## Sb₂WO₆ (Aea2)
r2SCAN results
hole eff. mass (directional harmonic avg.): 1.927 m_0

## cadmium indate (CdIn₂O₄) (Fd-3m), on the lattice of CdGa2O4
PBE results
remark: doubtful
hole eff. mass (directional harmonic avg.): 1.497 m_0

## Zr₃HfO₈ (P4/mmm), at 4.5 GPa
r2SCAN+SOC results
hole eff. mass (directional harmonic avg.): 0.718 m_0

## LiNbO2 (P63/mmc), +2% biaxial strain in the (11-20) plane
PBEsol results
hole eff. mass (directional harmonic avg.): 0.664 m_0
strain energy per atom: 7.472 meV atom⁻¹
direction-averaged in-plane stress σ_ip (positive for tension): 6.621 GPa

## Hf₂ZrTiO₈ (P2), -0.8% uniaxial strain along [001]
PBE results
remark: doubtful
hole eff. mass (directional harmonic avg.): 2.850 m_0

## CdZnTe₂ (P3m1), +1.6% biaxial strain in the (0001) plane, other dimensions held
PBE+D3(BJ) results
hole eff. mass (directional harmonic avg.): 0.203 m_0

## Mo₄SeTe₇ (P3m1)
rev-vdW-DF2 results
hole eff. mass (directional harmonic avg.): 1.597 m_0

## Ag₄FCl₃ (P4/mmm), -0.5% biaxial strain in the (110) plane
PBE+D3(BJ) results
hole eff. mass (directional harmonic avg.): 0.664 m_0

## NiHfO₃ (R3c)
PBEsol results
remark: doubtful
hole eff. mass (directional harmonic avg.): 5.666 m_0

## W₃MoS₂Se₆ (Pm), +1.5% uniaxial strain along [010]
PBE+D3(BJ) results
hole eff. mass (directional harmonic avg.): 0.791 m_0
strain energy per atom: 2.394 meV atom⁻¹
uniaxial stress (tension positive): 2.789 GPa

## TiSiO4 (Pmc21)
LDA results
remark: doubtful
hole eff. mass (directional harmonic avg.): 1.633 m_0

## indium niobate (InNbO₄) (Cmmm), +2% biaxial strain in the (001) plane, other dimensions held
PBEsol results
hole eff. mass (directional harmonic avg.): 1.997 m_0
strain energy per atom: 10.64 meV atom⁻¹
direction-averaged in-plane stress σ_ip (positive for tension): 7.042 GPa

## wurtzite-stannite MgCu₂SiSe₄, -1.5% uniaxial strain along [100]
LDA results
hole eff. mass (directional harmonic avg.): 0.335 m_0

## zinc silicon nitride (ZnSiN₂) (R3m)
r2SCAN results
hole eff. mass (directional harmonic avg.): 0.687 m_0

## Li2TaVO6 (R3)
vdW-DF results
hole eff. mass (directional harmonic avg.): 1.983 m_0

## YPb₂BiO₆ (Fm-3m)
PBE results
remark: doubtful
hole eff. mass (directional harmonic avg.): 1.770 m_0

## BaAl2ZrO6 (P4/mmm)
PBEsol results
hole eff. mass (directional harmonic avg.): 1.815 m_0

## Zn₃GeO₄ (R3m), +0.5% biaxial strain in the (0001) plane
rev-vdW-DF2 results
remark: doubtful: the gap is so narrow that the bands may be inverted
hole eff. mass (directional harmonic avg.): 3.211 m_0

## HfTiS₆, 2D slab
LDA results
hole eff. mass (directional harmonic avg.): 0.398 m_0

## La3ScO6 (P3m1)
PBE results
remark: doubtful
hole eff. mass (directional harmonic avg.): 3.970 m_0

## PbSnZr₂O₆ (P4/mmm)
PBE results
remark: doubtful
hole eff. mass (directional harmonic avg.): 0.436 m_0

## In₂AlP₂As (Imm2), on the lattice of In2GaP2As
PBE results
hole eff. mass (directional harmonic avg.): 0.152 m_0

## Mg₂In₂O₅ (P6₃/mmc)
PBE results
remark: doubtful
hole eff. mass (directional harmonic avg.): 3.618 m_0

## PbSrZr2O6 (P4/mmm), on the lattice of PbSrTi2O6
r2SCAN results
remark: doubtful
hole eff. mass (directional harmonic avg.): 0.672 m_0

## TaNSe (C2/m)
PBEsol results
remark: doubtful: the gap is so narrow that the bands may be inverted
hole eff. mass (directional harmonic avg.): 0.772 m_0

## MgZn₃Cd₂O₆ (Cm), -2% biaxial strain in the (100) plane
PW91 results
hole eff. mass (directional harmonic avg.): 0.429 m_0
strain energy per atom: 4.584 meV atom⁻¹
direction-averaged in-plane stress σ_ip (positive for tension): -2.615 GPa

## Ge₂ZrSnO₆ (R3m), +2% biaxial strain in the (10-10) plane
LDA results
remark: doubtful
hole eff. mass (directional harmonic avg.): 1.940 m_0

## Ga₆AlP₂As₅ (R3m), -1% uniaxial strain along [0001]
r2SCAN results
hole eff. mass (directional harmonic avg.): 0.184 m_0
strain energy per atom: 1.098 meV atom⁻¹
uniaxial stress (tension positive): -1.515 GPa

## InGaS₂ (P-6m2)
PBE+D3(BJ) results
hole eff. mass (directional harmonic avg.): 0.356 m_0
G_H: 19.08 GPa
polycrystalline Young's modulus (Hill): 47.77 GPa
single-crystal elastic constant C11: 88.23 GPa
single-crystal elastic constant C12: 28.20 GPa

## Ge3Si7 (Cm)
PBE results
hole eff. mass (directional harmonic avg.): 0.173 m_0

## Pb2SeTe (Pm), +3% biaxial strain in the (010) plane, other dimensions held
PBE results
hole eff. mass (directional harmonic avg.): 0.232 m_0
direction-averaged in-plane stress σ_ip (positive for tension): 1.715 GPa

## SiGeO4 (P21/c), +2.25% biaxial strain in the (001) plane, other dimensions held
PBEsol results
hole eff. mass (directional harmonic avg.): 1.315 m_0